Calculated properties

Crystal & Space group & Theory & Undoped thermopower at 900 K with ∇T along a [uV/K] \\
\hline
RbYTe2 & P6_3/mmc, hexagonal & HSE06 + spin-orbit coupling & 58 \\